Ba-Mg-Pt compound BaMg₅Pt₂ (space group Immm), (100) facet, 10.8 Å film by HISS => calculated E_g 0.00 eV
strontium yttrium gold selenide (SrYAuSe₃) (space group P2₁/m), (010) facet, 6.1 Å film by HSE06 => calculated E_g 1.83 eV
ZrNb2Mo (space group P4/mmm), (110) surface, 4.6 Å film by r2SCAN+SOC => calculated E_g 0.00 eV
scandium indium zinc selenide (ScInZnSe₃) (space group P2₁/m), (010) facet, 3.9 Å film by HSEsol => calculated E_g 2.77 eV